{"formula": "amorphous In-Ga oxide (In:Ga = 2:1)", "case": "In atom (bonded to 7 O; to 6 O without the defect; 3.96 Å from the defect) at an O vacancy (charge 0; the missing O was bonded to 2 In and 2 Ga; nearest metals In at 1.8 Å, Ga at 1.8 Å, In at 2.1 Å, Ga at 2.3 Å and Ga at 3.7 Å)", "xc": "r²SCAN", "remark": "such values missed their lab check, which had only other elements; a learned potential made the glass", "quadrupole coupling C_Q of ¹¹⁵In [MHz]": -174, "field-gradient asymmetry η": 0.83}
{"formula": "hydroxylated MgO(111) surface with 13.1 bridging OH groups per nm²", "case": "Mo atom (bonded to 2 O and 2 Cl, and to O of the surface) of intact adsorbed MoO2Cl2, coverage 1.09 per nm²", "xc": "r2SCAN ΔSCF on r2SCAN+rVV10 geometries", "remark": "not checked against measurements; a bond of the surface opens; less sure for a transition metal in a compound", "initial-state part of the Mo 3d5/2 shift (relative to Mo bonded to 2 O and 2 Cl in gaseous MoO2Cl2) [eV]": -2.43}
{"formula": "wurtzite AlN", "sg": "P63mc", "case": "substitutional Tc impurity at the Al site (Tc_{Al}), net spin 1 μB at charge +1 and 0 μB at charge 0", "xc": "r²SCAN", "remark": "this method missed its lab check", "transition level above valence band (+1/0) [eV]": 2.41, "transition level below conduction band (+1/0) [eV]": 2.50}
{"formula": "Re2/Cu(111)", "case": "lowest flat-lying form", "xc": "r2SCAN+rVV10", "shortest Re-Re distance within the cluster [Å]": 2.19, "shortest distance to a surface Cu atom [Å]": 2.47, "net Bader charge on the cluster [e]": 0.16, "net Hirshfeld spin moment on the cluster [μB]": 0.0, "adhesion energy against the free cluster frozen in this shape (positive if bound) [eV]": 5.80}
{"formula": "monoclinic ZrO2", "case": "Hf–Cl complex (Hf_{Zr}–Cl_{O}), charge 0, spin 1/2, on the O site with 3 Zr at a mean 2.09 Å, about C1 symmetry, nucleus: O with 4 Zr at 2.10 to 2.30 Å, 2.1 Å from the atom with the most spin", "xc": "r2SCAN on HSE06 geometries", "remark": "in a test radical the isotropic part was over 25% off the all-electron value", "isotropic ¹⁷O hyperfine coupling a [MHz]": -2.75, "axial ¹⁷O hyperfine coupling b (A∥ = a + 2b) [MHz]": -6.22}
{"formula": "SiO2(101) (α-cristobalite, 4.9 single silanols/nm²)", "case": "band of the antisymmetric Mo-Cl stretch of Cl bonded to Mo (one mode per cell) at the reacting site after the step O-MoCl4* + H2S → O-MoCl3(SH)* + HCl (earlier: MoCl5 binds at O-H and loses Cl as HCl), 1.6 nm² cell", "xc": "rev-vdW-DF2", "remark": "not checked against measurements; the product may have lower forms; less sure, as it couples to atoms that were held", "infrared intensity (per cell, field normal to the surface) [km/mol]": 10}
{"formula": "hydroxylated α-Al2O3(0001) surface with 15.3 bridging OH groups per nm²", "case": "Cl atom (bonded to Sn; accepting 2 H bonds from O; one of 2 alike) of intact adsorbed SnCl2, coverage 0.73 per nm²", "xc": "r2SCAN on r2SCAN+rVV10 geometries", "Bader charge of Cl (ground state) [e]": -0.71, "Bader charge of Cl (with the core hole, counting its charge) [e]": 0.02, "adsorbate's gain of Bader electrons with the core hole (which overstates the charge transfer)": 0.16}
{"formula": "gaseous Hf(NMe2)2(OEt)", "case": "name: bis(dimethylamido)(ethoxo)hafnium", "xc": "G0W0@ωB97X-D3(BJ)//ωB97X-D3(BJ)", "remark": "not checked against measurements", "binding energy of occupied level 19 (counted from the highest, with levels of like energy grouped) [eV]": 20.1, "binding energy of occupied level 20 (counted from the highest, with levels of like energy grouped) [eV]": 22.7, "binding energy of occupied level 21 (counted from the highest, with levels of like energy grouped) [eV]": 23.8, "binding energy of occupied level 22 (counted from the highest, with levels of like energy grouped) [eV]": 26.9, "binding energy of occupied level 23 (counted from the highest, with levels of like energy grouped) [eV]": 29.8, "binding energy of occupied level 24 (counted from the highest, with levels of like energy grouped) [eV]": 39.0}